First-principles data

At the r²SCAN+rVV10 shifted to the HSE06 gap level, CsP [P212121] shows an index of refraction along a at a wavelength of 589 nm of 3.05, a RI at 589 nm (along b) of 2.78 and a refractive index along the c axis at 589 nm of 2.75.

At the r²SCAN+rVV10 shifted to the HSE06 gap level, orthorhombic C6H4N4S [Pbcn, No. 60] shows an index of refraction along a at a wavelength of 589 nm of 1.67, a RI at 589 nm (along b) of 2.42 and a refractive index along the c axis at 589 nm of 1.98.

At the r²SCAN+rVV10 shifted to the HSE06 gap level, rhombohedral Ra2BiAt [R-3m, No. 166] shows a refractive index perpendicular to the c axis at 589 nm of 2.73 and a refractive index along the c axis at 589 nm of 3.11.

At the r²SCAN+rVV10 shifted to the HSE06 gap level, rhombohedral Cs3Dy3HfS8 [R-3m, No. 166] shows a refractive index perpendicular to the c axis at 589 nm of 2.36 and a refractive index along the c axis at 589 nm of 2.23.